Calculated properties

* reaction MoI4(g) → Mo(s) + 4 I(g): CCSD(T) with measured sublimation enthalpies reaction enthalpy at 298 K 4.51 eV
* reaction 1/2 [RhCl(PF3)2]2(g) → Rh(s) + 2 PF3(g) + Cl(g): ωB97M(2) with measured sublimation enthalpies (remark: the same calculation in ωB97M-V missed its lab check) reaction enthalpy at 298 K 3.33 eV
* the reaction 4/3 AlH3(N(CH3)3)(g) + RuCl4(g) → Ru(s) + 4/3 AlCl3(g) + 4/3 N(CH3)3(g) + 2 H2(g): ωB97M-V with measured sublimation enthalpies (remark: this method missed its lab check) reaction enthalpy at 298 K -6.99 eV